Calculated properties

| compound | space group | system | functional | remark | surface energy γ [J/m^2] |
|---|---|---|---|---|---|
| (120)-oriented AgZn₂GaS₄ surface | Pmn2₁ | - | r2SCAN | - | 0.42 |
| Ni2Mn3O8 | C2/m | (100) surface | r²SCAN+U | - | 0.71 |
| (110)-oriented silicon monotelluride surface | Pnma | - | r²SCAN+D4 | - | 0.20 |
| (110)-oriented Be₂InSbN₄ surface | Pmn2₁ | - | r2SCAN | - | 1.14 |
| Ag2CdZn3Ga2Se8 | P1 | (011) surface | r2SCAN | - | 0.28 |
| (010)-oriented AgMgGaSe₃ surface | Cc | - | r²SCAN+rVV10 | - | 0.48 |
| Cd3BeTe4 | P-43m | (110) surface | r2SCAN | - | 0.28 |
| (0001)-oriented MgAs₂O₆ surface | P3̄1m | - | r2SCAN | - | 1.07 |
| (221)-oriented Cu₂HgGeTe₃S surface | Cm | - | r²SCAN+rVV10 | - | 0.47 |
| (001)-oriented Cu₂ZnSiTeSe₃ surface | Cm | - | r2SCAN | may be polar | 0.87 |
| C15 TaV2 | Fd-3m | (331) surface | r2SCAN | - | 3.00 |
| (111)-oriented Ca₂Pt₃Al₉ surface | Cmcm | - | r2SCAN | - | 1.46 |
| (130)-oriented Hf₃GaN surface | Cmcm | - | r2SCAN | - | 1.85 |
| (021)-oriented rhodium(III) bromide surface | Pnma | - | r²SCAN+U+rVV10 | - | 0.14 |
| (112̄0)-oriented calcium orthogermanate surface | P3̄m1 | - | r2SCAN | - | 1.04 |
| (210)-oriented half-Heusler titanium nickel tin surface | - | without spin polarization | r2SCAN | - | 2.15 |